DFT results

formula & symmetry & theory & formation energy per atom [eV atom⁻¹] & expt. \\
\hline
RuTaGe & P4/nmm, #129 & PBE & -0.3 & - \\
Nb$_{2}$TaN$_{3}$ & P$\bar{6}$m2, #187 & r2SCAN & -1.3 & - \\
WVTaC$_{2}$ & R3m, #160 & PBEsol & -0.4 & - \\
Bi$_{2}$Mg$_{2}$Cd & P$\bar{3}$m1, #164 & PET-MAD-S 1.6 (machine-learned potential) & -0.2 & - \\
LiPbF3 & Pm-3m & PET-MAD-S 1.6 (machine-learned potential) & -2.8 & - \\
AuPd2In & P-3m1 & PBE & -0.2 & - \\
B$_{2}$NP & P$\bar{4}$m2, #115 & PBEsol & -0.4 & - \\
ordered VTa$_{0.5}$Nb$_{0.5}$C$_{2}$ & P4/mmm, #123 & PBEsol & -0.5 & - \\
VNb2N3 & P-6m2 & PET-OMAD-S (machine-learned potential) & -1.3 & - \\
RuMoNbTi & F$\bar{4}$3m, #216 & PBEsol & -0.4 & - \\
ordered Rb$_{0.25}$K$_{0.75}$Cl & Pm$\bar{3}$m, #221 & PBE & -2.1 & - \\
ordered GaP$_{0.5}$Sb$_{0.5}$ & P$\bar{4}$m2, #115 & LDA & -0.2 & - \\
ZnCuSTe & R3m, #160 & r2SCAN & -0.4 & - \\
VWC$_{2}$ & Pmm2, #25 & r2SCAN & -0.2 & - \\
Y2ScInN4 & P4mm & PET-OMAD-S (machine-learned potential) & -1.4 & - \\
TaNbAl6 & Cmmm & PET-OMAD-S (machine-learned potential) & -0.4 & - \\
calcite LuBO$_{3}$ & - & r2SCAN & -3.4 & - \\
Zn$_{2}$CaO$_{3}$ & I4/mmm, #139 & SevenNet-0 (machine-learned potential) & -1.8 & - \\
W$_{2}$PbSrO$_{8}$ & I$\bar{4}$, #82 & PBEsol & -2.3 & - \\
HgPb$_{2}$Te$_{3}$ & P$\bar{3}$m1, #164 & r2SCAN & -0.3 & - \\
YRu2Si2 & I4/mmm & LDA & -0.9 & - \\
beta-cristobalite SiO$_{2}$ & I$\bar{4}$2d, #122 & MACE-MPA-0 (machine-learned potential) & -3.0 & SiO2 (cristobalite): formation enthalpy = -909.5 kJ/mol, or -3.142 eV/atom (298 K, marked uncertain) \\
MoTaW2 & P4/mmm & PBE & -0.1 & - \\
Mo$_{2}$Nb & I4/mmm, #139 & rev-vdW-DF2 & -0.1 & - \\